{"compound": "wurtzite GaN", "system": "Be at the Ga position, charge 0, spin 1/2, about C3v symmetry, nucleus: Ga with 4 N at 1.93 to 1.95 Å, 1.94 Å from the atom with the most spin, mean of 3 alike", "method": "PBEsol on HSE06 geometries", "⁶⁹Ga quadrupole coupling constant [MHz]": 12.2, "atomic spin population (Voronoi partitioning) [electrons]": -0.001}
{"compound": "monoclinic Ga₂O₃", "system": "Zn at the Ga position neighboring Zn at the Ga position, charge -1, spin 1/2, on the Ga site with 4 O at a mean 1.84 Å and the Ga site with 4 O at a mean 1.84 Å, about Cs symmetry, nucleus: Ga with 4 O at 1.83 to 1.86 Å, 3.28 Å from the atom with the most spin, mean of 2 alike", "method": "PBEsol on HSE06 geometries", "⁶⁹Ga quadrupole coupling constant [MHz]": 14.5, "atomic spin population (Voronoi partitioning) [electrons]": -0.001}